{"compound": "Cu", "space_group": "Fm3̄m, No. 225", "system": "isolated 1.07 nm thick (100) slab, 6 atomic layers, with 7.8 O atoms/nm² adsorbed in an ordered layer on the top face, 300 K, current along [001]", "method": "PBEsol on rescaled r2SCAN geometries", "remark": "not checked against measurements", "ballistic conductance per width (Fermi level shifted by -0.2 eV) [G₀/nm]": 10.7, "ballistic conductance per width (Fermi level shifted by -0.1 eV) [G₀/nm]": 10.8, "ballistic conductance per width (Fermi level shifted by +0.1 eV) [G₀/nm]": 11.5, "ballistic conductance per width (Fermi level shifted by +0.2 eV) [G₀/nm]": 10.5}
{"compound": "Al-Sc compound Al₃Sc", "space_group": "Pm3̄m, No. 221", "system": "isolated 0.61 nm thick (100) slab, 3 atomic layers, both faces Al-terminated, with 6 F atoms/nm² adsorbed in an ordered layer on the top face, 300 K, current along [011]", "method": "RPBE on rescaled r2SCAN geometries", "remark": "not checked against measurements", "ballistic conductance per width (Fermi level shifted by -0.2 eV) [G₀/nm]": 4.37, "ballistic conductance per width (Fermi level shifted by -0.1 eV) [G₀/nm]": 4.48, "ballistic conductance per width (Fermi level shifted by +0.1 eV) [G₀/nm]": 5.41, "ballistic conductance per width (Fermi level shifted by +0.2 eV) [G₀/nm]": 5.59}